Computed values

formula  space group  system  theory  result  experimental value
BaCu2Si2  I4/mmm  -  DFT (PBE)  volume 19.1 Å³/atom  -
LiMnRhGa  F-43m  -  DFT (r2SCAN)  density 7.14 g/cm³; energy above competing phases -21 meV/atom; cohesive energy 3.78 eV/atom; states at Fermi level 0.30 per eV per atom  -
PbC4F2  P-1  -  r2SCAN+rVV10  density 5.60 g/cm³; energy above competing phases 30 meV/atom; cohesive energy 6.18 eV/atom; states at Fermi level 0.00 per eV per atom  -
NaTl4O2I  I4/mcm  -  r2SCAN+rVV10  volume 25.9 Å³/atom  -
Ga2TeS2  I41md  -  DD-r2SCANH with spin-orbit coupling  excess of the least direct gap over the band gap by DD-r2SCANH 0.08 eV  -
BaSrHgSn  F-43m  -  r2SCAN with spin-orbit coupling  valley splitting of the valence edge in r2SCAN 0.000 meV  -
Th7Fe3  P63mc  -  DFT (r2SCAN)  volume 25.3 Å³/atom  -
NaRhS2  P63/mmc  -  hybrid DFT (HSE06)  calculated band gap 2.00 eV  -
BaV3S6  P-31m  -  DFT (r2SCAN)  density 3.44 g/cm³; energy above competing phases 43 meV/atom; cohesive energy 4.79 eV/atom; states at Fermi level 0.42 per eV per atom  -
KIOF4  P4/n  -  DFT (r2SCAN)  formation energy -1.87 eV/atom  -
inverse perovskite lithium barium fluoride  -  start: r²SCAN  G₀W₀@r2SCAN  least direct gap by G0W0 from r2SCAN 10.87 eV; excess of the least direct gap over the band gap by G0W0 from r2SCAN 0.00 eV  band gap 9.8 eV
MgFeF5  C2/c  -  r2SCAN+U  volume 12.3 Å³/atom  -